silicon (Si), ($\mathrm{O_{i}}$–$\mathrm{C_{i}}$) defect complex, Cs-symmetric defect, net charge +1; HSE06 at r2SCAN's lattice; ⟨d(C–Si)⟩ (defect C, 3 neighbors, 64-site cell, 1 k-point) 1.803 Å; ⟨d(O–Si)⟩ (defect O, 2 neighbors, 64-site cell, 1 k-point) 1.762 Å
disilicon dinitride oxide (Si$_{2}$N$_{2}$O) in Cmc2$_{1}$, No. 36, ($\mathrm{C_{N}}$–$\mathrm{C_{N}}$) defect complex, q = 0, point group C1; PBEsol at r2SCAN's lattice; interatomic distance d_C–Si averaged over 3 Si atoms adjacent to one member of the defect's C pair 1.806 Å; d$_{avg}$(C–Si) for the second of two defect C atoms (3 Si neighbors) 1.813 Å